First-principles data

Si dangling bond (backed by two Si and one O) with added O near the interface of HfO2/SiO2 on Si(001), depth 0.5 Å in the Si, lower (001) face against SiO2, interface 4
functional: r2SCAN meta-GGA
remark: one site in one model; shallow levels aren't counted; a lower structure may be missing; the passivant also bonds to other atoms; includes a wider rearrangement of the stack
stable charge across the gap of Si: -1 e

H_i near the SiO2/Si(001) interface, biaxially stretched by 1.5%, 1.2 Å from interface 1 in a-SiO2, bonded to 1 Si for q = +1 and to 1 H for q = -1
functional: HSE06 hybrid DFT
remark: one site in one model; shallow levels aren't counted; includes a wider rearrangement of the stack
stable charge across the gap of Si: 1 e